DFT results

amorphous SiO2 with 4.1 OH per nm², reaction OH* + HCOOH → O2CH* + H2O, 1.45 nm² cell, gas at 10 Pa by transition-state theory on HSE06-D3(BJ)//r2SCAN+rVV10 (remark: r2SCAN+rVV10 missed its lab check on sticking probabilities; a higher saddle may lie on the way; an unconfirmed saddle; one patch of a glass that a learned potential made; other bonds change too; the slab has a lower form; with estimated vibrations) => Arrhenius activation energy E<sub>a</sub> with the adsorbed state as initial state, T = 250 °C 0.95 eV, log k (base 10, k in s⁻¹) for the surface reaction from the adsorbed state at 250 °C 2.8, log10 of the back-reaction rate constant in s⁻¹ at 250 °C 6.5, lg of the reactive collision probability at the surface at 250 °C -6.9
amorphous Al<sub>2</sub>O<sub>3</sub> with 7.2×10¹⁴ OH/cm², reaction O-H* + MoCl5 → O-MoCl4* + HCl at a full inhibitor layer of 1,3-diisopropylimidazol-2-ylidene (bound by IiPr → IiPr*; 0.9 per nm²), 10 Pa gas pressure, 1.11 nm² cell by transition-state theory on rev-vdW-DF2//r2SCAN+rVV10 (remark: not checked against measurements; one patch of a glass that a learned potential made; the slab has a lower form; with estimated vibrations) => Arrhenius activation energy E<sub>a</sub> with the adsorbed state as initial state, T = 400 °C 0.53 eV, log k (base 10, k in s⁻¹) for the surface reaction from the adsorbed state at 400 °C 9.2, log10 of the back-reaction rate constant in s⁻¹ at 400 °C 6.5, lg of the reactive collision probability at the surface at 400 °C 0.0
clean Cu(111) surface, reaction Mo(NMe2)4 → C8H23MoN4* + H* (by C-H scission; Mo(NMe2)4 = tetrakis(dimethylamido)molybdenum), 10 Pa gas pressure, 0.88 nm² cell by transition-state theory on optB88-vdW//r2SCAN+rVV10 (remark: r2SCAN+rVV10 missed its lab check on sticking probabilities; crowded by its periodic images; with estimated vibrations) => Arrhenius activation energy E<sub>a</sub> with the adsorbed state as initial state, T = 250 °C 0.63 eV, log k (base 10, k in s⁻¹) for the surface reaction from the adsorbed state at 250 °C 7.7, log10 of the back-reaction rate constant in s⁻¹ at 250 °C 10.7, lg of the reactive collision probability at the surface at 250 °C -1.2
clean Ru(0001) surface, reaction MoCl5 → MoCl4* + Cl* at a full inhibitor layer of bis(dimethylamino)dimethylsilane (bound by SiMe2(NMe2)2 → SiC6H17N2* + ½ H2; 1.9 per nm²), less one molecule per cell,, 10 Pa gas pressure, 1.57 nm² cell by transition-state theory on rev-vdW-DF2//r2SCAN+rVV10 (remark: not checked against measurements; with estimated vibrations) => Arrhenius activation energy E<sub>a</sub> with the adsorbed state as initial state, T = 400 °C 0.17 eV, log k (base 10, k in s⁻¹) for the surface reaction from the adsorbed state at 400 °C 11.9, log10 of the back-reaction rate constant in s⁻¹ at 400 °C 10.2, log10 of the site-normalised forward rate (s⁻¹) at 400 °C, reverse step neglected 4.1
NH<sub>2</sub>/NH-terminated amorphous Si<sub>3</sub>N<sub>4</sub> (4.3 NH<sub>2</sub>/nm², 4.3 NH/nm²), reaction N-H* + Ru(EtCp)(dmpd) → N-Ru(EtCp)* + Hdmpd (Ru(EtCp)(dmpd) = (2,4-dimethylpentadienyl)(ethylcyclopentadienyl)ruthenium) at a full inhibitor layer of butanal (bound by butanal → C4H8O*; 0.9 per nm²), 10 Pa gas pressure, 1.16 nm² cell by transition-state theory on r2SCAN+rVV10 (remark: not checked against measurements; crowded by its periodic images; from a constrained structure, not a true saddle; its edge-sharing tetrahedra may be unusually reactive; one patch of a glass that a learned potential made; the slab has a lower form; with estimated vibrations) => Arrhenius activation energy E<sub>a</sub> with the adsorbed state as initial state, T = 250 °C 1.53 eV, log10 of the pre-exponential factor for the reaction from the adsorbed state in s⁻¹ at 250 °C 14.3, log k (base 10, k in s⁻¹) for the surface reaction from the adsorbed state at 250 °C -0.5
amorphous HfO<sub>2</sub> with 6.7×10¹⁴ OH/cm², reaction O-[C6H11]* + Hf(NMe2)4 → O-Hf(NMe2)3* + [C6H11]NMe2 (Hf(NMe2)4 = tetrakis(dimethylamido)hafnium) at a full inhibitor layer of 3-hexyne (bound by hexyne + H* → C6H11*; 2.5 per nm²), 10 Pa gas pressure, 1.19 nm² cell by transition-state theory on optB88-vdW//r2SCAN+rVV10 (remark: not checked against measurements; an unconfirmed saddle; one patch of a glass that a learned potential made; with estimated vibrations) => Arrhenius activation energy E<sub>a</sub> with the adsorbed state as initial state, T = 250 °C 1.45 eV, log k (base 10, k in s⁻¹) for the surface reaction from the adsorbed state at 250 °C -5.0, log10 of the back-reaction rate constant in s⁻¹ at 250 °C 0.1, lg of the reactive collision probability at the surface at 250 °C -15.4
bare W(110), reaction HfCp(OMe)3 → C8H13HfO3* + H* (by C-H scission; HfCp(OMe)3 = (cyclopentadienyl)trimethoxohafnium) at a full inhibitor layer of bis(dimethylamino)dimethylsilane (bound by SiMe2(NMe2)2 → SiC4H12N* + C2H6N*; 1.3 per nm²), 1.48 nm² cell, gas at 10 Pa by transition-state theory on optB88-vdW//r2SCAN+rVV10 (remark: not checked against measurements; with estimated vibrations) => Arrhenius activation energy E<sub>a</sub> with the adsorbed state as initial state, T = 250 °C 1.21 eV, log k (base 10, k in s⁻¹) for the surface reaction from the adsorbed state at 250 °C -4.6, log10 of the back-reaction rate constant in s⁻¹ at 250 °C 6.5, lg of the reactive collision probability at the surface at 250 °C -16.4
clean (100)-oriented TiN surface, reaction [C5H4N]* + Ru(EtCp)(dmpd) → dmpd* + [C5H4N]Ru(EtCp)* (Ru(EtCp)(dmpd) = (2,4-dimethylpentadienyl)(ethylcyclopentadienyl)ruthenium) at a full inhibitor layer of pyridine (bound by pyridine → C5H4N* + ½ H2; 4.5 per nm²), 10 Pa gas pressure, 1.78 nm² cell by transition-state theory on optB88-vdW//r2SCAN+rVV10 (remark: not checked against measurements; from a constrained structure, not a true saddle; with estimated vibrations) => Arrhenius activation energy E<sub>a</sub> with the adsorbed state as initial state, T = 250 °C 7.31 eV, log k (base 10, k in s⁻¹) for the surface reaction from the adsorbed state at 250 °C -56.8, lg of the reactive collision probability at the surface at 250 °C -69.1